DFT results

Q: What does HSE06 on r²SCAN geometries give for an In atom (with a share of the trapped electrons; neighbours O at 2.14, 2.16, 2.18, 2.33 and 2.41 Å; nearest metal In at 2.97 Å; 2.78 Å from the defect) at interstitial H (charge -1; as a hydroxyl; nearest metals Zn at 2.5 Å, In at 2.8 Å, Ga at 2.9 Å, In at 2.9 Å and Ga at 3.5 Å) in amorphous InGaZnO4 of low density (4.75 g/cm³) (remark: such values missed their lab check, which had only other elements; a learned potential made the glass; it may ionize in a larger cell; metals trap two of the electrons, and in HSE06 such forms are almost never as stable as charge +1; includes a lasting rearrangement of the glass)?
A: The ¹¹⁵In quadrupole coupling C_Q (eQV_zz/h) is 230 MHz and the quadrupole asymmetry parameter η is 0.25.